Simulation summary

antipolar Pbca phase of HfO2 with Sc and V substituted on 3.12% and 3.12% of the cation sites, respectively, cell and ions relaxed to zero stress, single Hf30ScVO64 SQS cell
functional: DFT-r2SCAN
remark: not checked against measurements
energy relative to the polar Pca21 phase: -7.8 meV per formula unit

Ge, substitutional Si next to substitutional P, at the measured lattice, charge +1, C3v symmetry, atom: the defect's Si, with 1 P and 3 Ge as neighbours
functional: DFT-r2SCAN
on-site force constant (stiffest axis, with all other atoms held): 12.4 eV/Å²
on-site force constant (middle axis, with all other atoms held): 12.4 eV/Å²
on-site force constant (softest axis, with all other atoms held): 10.6 eV/Å²

corundum (Al2O3), Mg incorporated on the Al sublattice next to Hf incorporated on the Al sublattice, charge +1, spin 1/2, about C1 symmetry, nucleus: Hf with 6 O at 1.97 to 2.14 Å, part of the defect, 4.34 Å from the atom with the most spin
functional: r²SCAN on HSE06 geometries
remark: the isotropic part lacks core polarization
isotropic ¹⁷⁷Hf hyperfine coupling a: 0.36 MHz
axial ¹⁷⁷Hf hyperfine coupling b (A∥ = a + 2b): 0.50 MHz

α-cristobalite SiO2(101) with 4.9 single silanols per nm², band of the Si-O stretch of OH bonded to Si (the lower in wavenumber of 2 such; 2 modes per cell) at the reacting site after the step O-H* + Mo(NMe2)4 → O-Mo(NMe2)3* + HNMe2, 1.6 nm² cell
functional: DFT-PBEsol
remark: the product may have lower forms
mean length of the stretching bonds: 1.639 Å